Simulation summary

compound; system; theory; remark; result
O_i in a-In-Ga-Zn-O (In:Ga:Zn = 3:2:1); at a site where it rests at charge 0 as a peroxide ion, with O bonded to In at 2.15 Å, Zn at 2.17 Å, In at 2.55 Å, and O bonded to Ga at 1.88 Å, Zn at 2.19 Å; HSE06; "a learned potential made the glass; not checked against measurements, and a related check on crystals missed; the RPA puts such levels lower in energy; one site in one model"; E_c − ε(2−/0) 0.81 eV
N_O in amorphous In-Ga-Zn-O (In:Ga:Zn = 2:1:1); O site originally coordinated by two Ga (1.86, 1.88 Å), one Zn (2.10 Å) and one In (2.14 Å); HSE06; "a learned potential made the glass; not checked against measurements, and a related check on crystals missed; the RPA puts such levels lower in energy; one site in one model"; E_c − ε(−/+) 0.95 eV
O interstitial in amorphous InGaZnO4 (cooling rate 3 K/ps); at a site where it rests at charge 0 as a peroxide ion, with O bonded to Ga at 2.04 Å, Zn at 2.13 Å, In at 2.27 Å, and O bonded to In at 2.16 Å, In at 2.20 Å; HSE06; "a learned potential made the glass; not checked against measurements, and a related check on crystals missed; a single hole may be bound too weakly; one site in one model; includes a lasting rearrangement of the glass"; "E_c − ε(−/0) 0.16 eV; ε(−/0) − E_v 2.33 eV"
O2 interstitial in amorphous In-Ga oxide with a cation ratio of In:Ga = 1:2; site adjoining a void, optimized at q = 0 to O2 of spin multiplicity 3, one O with a 2.48 Å bond to In, the other with no M–O bond; HSE06 (relaxed in HSE06); "a learned potential made the glass; not checked against measurements, and a related check on crystals missed; one site in one model"; "E_c − ε(2−/0) 0.82 eV; E_c − ε(−/0) 0.84 eV; E_c − ε(2−/−) 0.79 eV"
H_i in a-In-Ga-Zn-O (In:Ga:Zn = 1:3:6); independent structural model 8 with 154 atoms; DD-PBE0; "a learned potential made the glass; not checked against measurements"; "thermodynamic transition level (+1/-1) below E_C (most favorable site per charge state, only hydride configurations at q = -1) -0.20 eV; energy separation E_C − E_T for the +1/-1 transition between the lowest-energy sites of the two charge states -0.11 eV"
O interstitial in amorphous In-Ga-O (In:Ga = 2:1); peroxide site, bond lengths at q = 0: O(1)–Ga 1.98 Å, O(1)–In 2.26 Å, O(2)–In 2.22 and 2.24 Å; DD-PBE0; "a learned potential made the glass; not checked against measurements, and a related check on crystals missed; a single hole may be bound too weakly; one site in one model"; "E_c − ε(−/0) 0.66 eV; E_c − ε(2−/−) 1.51 eV; ε(−/0) − E_v 2.51 eV; ε(2−/−) − E_v 1.66 eV"
F on O's site in amorphous In-Ga-Zn oxide (In:Ga:Zn = 3:1:2); mean over sites; HISS; "a learned potential made the glass; not checked against measurements; some sites trap no further electrons; some of its traps are shallow in r2SCAN, and may ionise in a larger cell"; E_c − ε(−/+) -0.61 eV
H interstitial in amorphous Ga2O3; independent structural model 8 with 180 atoms; HISS; "a learned potential made the glass; not checked against measurements"; "thermodynamic transition level (+1/-1) below E_C (most favorable site per charge state, only hydride configurations at q = -1) 0.23 eV; energy separation E_C − E_T for the +1/-1 transition between the lowest-energy sites of the two charge states 0.23 eV"
intact O2 molecule in the interstitial space of amorphous In–Ga–Zn oxide (In/Ga/Zn = 1/1/2); site next to a void, relaxing at q = 0 to triplet O2 with no O–metal bonds; DD-PBE0; "a learned potential made the glass; not checked against measurements, and a related check on crystals missed; one site in one model"; "E_c − ε(2−/0) 0.76 eV; E_c − ε(−/0) 0.79 eV; E_c − ε(2−/−) 0.74 eV"
V_O defect in amorphous In-Ga-Zn oxide, In/Ga/Zn = 2/1/3; site-averaged value; DD-PBE0; "a learned potential made the glass; not checked against measurements; leaves out sites that trap nothing, so probably too deep for the whole film; some of its traps are shallow in r2SCAN, and may ionise in a larger cell"; "E_c − ε(0/2+) 0.07 eV; depth of the ε(+2/0) transition level below the CBM, after any downhill hop at each charge -0.19 eV; E_C − ε(+2/0), both charge states at one site 0.29 eV"
O_i in a-In-Ga-Zn-O (In:Ga:Zn = 3:1:1); at a site where it rests at charge 0 as a peroxide ion, with O bonded to Zn at 2.00 Å, In at 2.19 Å, In at 2.21 Å, and O bonded to In at 2.33 Å, In at 2.42 Å, Zn at 2.50 Å, In at 2.55 Å; DD-PBE0; "a learned potential made the glass; not checked against measurements, and a related check on crystals missed; one site in one model"; "E_c − ε(2−/0) 1.07 eV; ε(2−/0) − E_v 1.83 eV"
H_i in a-In-Ga-Zn-O (In:Ga:Zn = 1:4:1); independent structural model 1 with 174 atoms; HISS; "a learned potential made the glass; not checked against measurements"; "thermodynamic transition level (+1/-1) below E_C (most favorable site per charge state, only hydride configurations at q = -1) 0.09 eV; energy separation E_C − E_T for the +1/-1 transition between the lowest-energy sites of the two charge states 0.09 eV"
O interstitial in amorphous Ga-Zn-O (Ga:Zn = 1:2); at a site where it rests at charge 0 as a peroxide ion, with O bonded to Zn at 1.97 Å, Ga at 2.21 Å, Zn at 2.24 Å, and O bonded to Zn at 1.93 Å, Zn at 2.00 Å; HISS; "a learned potential made the glass; not checked against measurements, and a related check on crystals missed; a single hole may be bound too weakly; one site in one model; includes a lasting rearrangement of the glass"; "E_c − ε(2−/−) 1.94 eV; ε(2−/−) − E_v 1.75 eV"
H interstitial in amorphous Ga-Zn-O (Ga:Zn = 1:5); site-averaged value; DD-PBE0; "a learned potential made the glass; not checked against measurements"; (+1/-1) CTL below the CBM (hydridic H only at charge -1) -0.07 eV
an O vacancy in amorphous In-Zn oxide (In:Zn = 1:1); 162-atom sample no. 5; r2SCAN; "a learned potential made the glass; not checked against measurements; the RPA puts such levels lower in energy; corrected for the glass's own relaxation"; energy separation E_C − E_T for the +2/0 transition between the lowest-energy sites of the two charge states -0.57 eV
amorphous indium zinc oxide (1:3 In:Zn) with one O replaced by F; O site with initial bond lengths O–In = 2.08, 2.11, 2.35 Å and O–Zn = 2.15 Å; r2SCAN; "a learned potential made the glass; not checked against measurements; one site in one model; in a larger cell the conduction band may take its electrons"; E_c − ε(−/+) -1.97 eV
O_i in a-In-Ga-Zn-O (In:Ga:Zn = 2:3:1); at a site where it rests at charge 0 as a peroxide ion, with O bonded to Ga at 1.95 Å, In at 2.11 Å, and O bonded to Ga at 2.09 Å, In at 2.17 Å, In at 2.27 Å; r2SCAN; "a learned potential made the glass; not checked against measurements, and a related check on crystals missed; a single hole may be bound too weakly; one site in one model; a lower form of another sort isn't counted"; "E_c − ε(−/0) 0.65 eV; E_c − ε(2−/−) 1.37 eV; ε(−/0) − E_v 0.97 eV; ε(2−/−) − E_v 0.25 eV"
N_O in amorphous In-Ga-Zn-O (In:Ga:Zn = 1:1:4); on a fourfold-coordinated O site with Zn neighbors at 1.94, 1.99, 2.01 and 2.02 Å in the defect-free host; r2SCAN; "a learned potential made the glass; not checked against measurements, and a related check on crystals missed; a single hole may be bound too weakly; one site in one model; may include the glass's own relaxation; includes a lasting rearrangement of the glass"; "E_c − ε(0/+) 0.88 eV; ε(0/+) − E_v 0.38 eV"
amorphous indium zinc oxide (1:2 In:Zn) with one O replaced by N; in place of an O atom that was bonded to two Zn (1.96, 2.03 Å) and two In (2.06, 2.46 Å); DD-PBE0; "a learned potential made the glass; not checked against measurements, and a related check on crystals missed; a single hole may be bound too weakly; one site in one model"; "E_c − ε(0/+) 0.76 eV; E_c − ε(−/0) 0.96 eV; ε(0/+) − E_v 1.86 eV; ε(−/0) − E_v 1.66 eV"
amorphous indium gallium oxide (1:5 In:Ga) with one O replaced by Cl; in place of an O atom that had three Ga nearest neighbors at 1.84, 1.84 and 1.92 Å; HSE06 (relaxed in HSE06); "a learned potential made the glass; not checked against measurements; one site in one model; includes a lasting rearrangement of the glass"; E_c − ε(−/+) 0.09 eV
N on O's site in amorphous In-Ga-Zn oxide (In:Ga:Zn = 1:3:2); at an O site originally bonded to Ga at 1.82 Å, Ga at 1.83 Å, Zn at 1.99 Å; r2SCAN; "a learned potential made the glass; not checked against measurements, and a related check on crystals missed; a single hole may be bound too weakly; one site in one model"; "E_c − ε(0/+) 1.16 eV; E_c − ε(−/0) 0.87 eV; ε(0/+) − E_v 0.55 eV; ε(−/0) − E_v 0.84 eV"
freestanding monolayer h-BN with OH at the N site; -; rev-vdW-DF2; "one charge is never the lowest in HSE06 (negative U); the conduction band edge is a weakly bound state; such values missed their lab check"; "E_c − ε(+/2+) 5.54 eV; E_c − ε(0/+) 4.90 eV"
O_i in a-In-Ga-Zn-O (In:Ga:Zn = 1:2:1); at a site where it rests at charge 0 as a peroxide ion, with O bonded to Ga at 1.91 Å, Zn at 1.94 Å, and O bonded to Ga at 1.87 Å; r2SCAN; "a learned potential made the glass; not checked against measurements, and a related check on crystals missed; a single hole may be bound too weakly; one site in one model"; "E_c − ε(−/0) 1.08 eV; E_c − ε(2−/−) 0.86 eV; ε(−/0) − E_v 0.54 eV; ε(2−/−) − E_v 0.77 eV"
self-trapped-hole peroxide center with net charge +2 in amorphous In-Ga mixed oxide ([In]:[Ga] = 3:1); in a few-Å radius around an O site at the VB edge, original nearest neighbors In 2.03 Å, In 2.05 Å, In 2.21 Å; HSE06; "a learned potential made the glass; not checked against measurements, and a related check on crystals missed; one site in one model"; "E_c − ε(0/2+) 1.18 eV; ε(0/2+) − E_v 1.08 eV"